First-principles data

r²SCAN+rVV10 predicts that a BiScSe₃(101̄) slab (P2₁/m) (Se-terminated, with Se and Sc beneath) has an outer atoms move out from slab middle (Se) of 0.14 Å.
In the lab, C (diamond, Fd-3m) shows a work function of 4.8 eV (photoelectric). r2SCAN predicts that the (111) surface of C (Fd-3m) (ending in C over C) has a work function of 4.88 eV.
r²SCAN with HSE06 band edges gives an O monovacancy (VO) in ZnO (defect formation energy minimized over growth conditions) (remark: further charges may be stable) a formation energy with Fermi level at valence band top (charge +2) of -2.23 eV, a formation energy with Fermi level at valence band top (charge +1) of -0.45 eV and a formation energy with Fermi level at valence band top (charge 0) of 0.77 eV.
r2SCAN gives CaFe2Si2 (I4/mmm) a net magnetic moment of 0.00 μB/atom.
r2SCAN gives a DyPd₂Si₂(001) slab (I4/mmm) (terminated by half a plane of Si, with Dy beneath and, on the other side, terminated by half a plane of Si, with 2 Pd beneath) a mean surface energy of 1.65 J/m² and a mean tensile surface stress averaged over directions of 1.3 N/m.
r2SCAN gives the Na-B pair (NaMg–BMg) in MgO a transition level above valence band (0/-1) of 5.40 eV and a transition level above valence band (-1/-2) of 5.66 eV.
HSE06 predicts that the Si-Mg pair (SiGa–MgGa) in GaN has a binding energy (positive if they attract) (Fermi level at the valence band's top) of 0.44 eV, a binding energy (positive if they attract) (Fermi level at mid-gap) of 0.57 eV, a binding energy (positive if they attract) (Fermi level at the conduction band's bottom) of 0.57 eV and a binding energy (positive if they attract) (between neutral defects) of 3.64 eV.
r²SCAN with HSE06 band edges predicts that a C dopant on an O site (CO) in Ba₈In₈O₁₉ (Cm) (Wyckoff site 4b, x = 0.28, y = 0.39, z = 0.22, growth conditions minimizing the defect formation energy) has a formation energy with Fermi level at valence band top (charge -2) of 9.02 eV.
r²SCAN+rVV10 with HSE06 band edges gives N on Se's site in ZrSe3 (P21/m) (site 2e at 0.61 0.25 0.83, in the growth that favours it most) a formation energy with Fermi level at valence band top (charge +1) of 2.84 eV, a formation energy with Fermi level at valence band top (charge 0) of 2.77 eV and a formation energy with Fermi level at valence band top (charge -1) of 3.17 eV.
r²SCAN+rVV10 predicts that Ca₂SeCl₂ (R3̄m) has a layer electron affinity of 2.96 eV, a layer thickness between outermost nuclei of 6.20 Å, a layer strain when freed of 0.0 %, a layer spacing in the crystal of 9.11 Å and a shortest contact between layers of 3.77 Å.
r²SCAN+rVV10 with HSE06 band edges gives a praseodymium-for-silver substitution in AgAuCl4 (No. 15) (remark: 4f levels left out) a transition level above valence band (+2/+1) of 0.83 eV, a transition level below conduction band (+2/+1) of 0.94 eV, a transition level above valence band (+1/0) of 1.52 eV and a transition level below conduction band (+1/0) of 0.25 eV.
HSE06 gives a Bi₄O₇(100) slab (P1̄) (terminated by half a plane of Bi₂O₂, with 3 O beneath, from the bulk band edges) an electron affinity of 4.49 eV.
r2SCAN gives the S-S pair (SP–SP) in GaP (remark: the host may rearrange around S_P–S_P(0)) a metastable transition level above valence band (+1/0) of 1.14 eV.
r²SCAN+rVV10 with HSE06 band edges gives a Ni dopant on a Ga site (NiGa) in Ag₂GaAlSe₄ (I4̄) (defect formation energy minimized over growth conditions) a formation energy with Fermi level in mid gap of 0.75 eV.
HSE06 gives a disordered solid solution of GeS₁.₂₅Se₀.₇₅ (Fdd2) a computed band gap with spin-orbit coupling of 2.95 eV.
r²SCAN with HSE06 band edges predicts that a Br monovacancy (VBr) in K₃B₆O₁₀Br (R3m) (defect formation energy minimized over growth conditions) has a formation energy with Fermi level in mid gap of 0.27 eV.
r²SCAN+rVV10 gives a ZnSnSbAs(110) slab (Cc) (terminated by half a plane of Sb, with Zn beneath, from the bulk band edges) an ionization energy of 4.47 eV.
r²SCAN+rVV10 gives the (20-1) surface of Ag2HfTe3 (C2/m) (ending in Te over Te and HfTe) an outer atoms move out from slab middle (Te) of -0.04 Å.
r2SCAN gives the (100) surface of Mg2NiIr5B2 (P4/mbm) (ending in Mg over Ir) a work function of 4.55 eV.
r²SCAN with HSE06 band edges predicts that a N dopant on a S site (NS) in Ag₂Ga₂SeS₃ (C2) (site 2b, x/a = 0, y/b = 0.27, z/c = 0.5) (remark: further charges may be stable) has a unpaired electrons (charge 0) of 1 and a unpaired electrons (charge -1) of 0.00.
r2SCAN predicts that the dilute limit of Sn doping in CeRhAl (Pnma) (remark: it replaces Al; with a chemical potential of -1.05 eV for the replaced atom) has a heat of solution from its element of -1.26 eV.
r²SCAN+rVV10 predicts that Ta₂TeSe₂ (C2/m) has a layer spacing in the crystal of 6.96 Å and a shortest contact between layers of 3.70 Å.
r²SCAN with HSE06 band edges predicts that a Si dopant on a B site (SiB) in NaBS₂O₈ (P2/c) has a zero phonon line (hole capture at charge -1) of 4.19 eV, a relaxation energy (hole capture at charge -1) of 1.68 eV, a mean phonon energy (hole capture at charge -1) of 67 meV, a classical barrier to nonradiative capture (hole capture at charge -1) of 0.93 eV, an emission peak if radiative (hole capture at charge -1) of 2.51 eV and an emission width at 300 K (hole capture at charge -1) of 0.85 eV.
r²SCAN+rVV10 gives MgBi₂ (I4/mmm) a layer strain when freed of 1.8 %, a layer spacing in the crystal of 6.00 Å and a shortest contact between layers of 3.87 Å.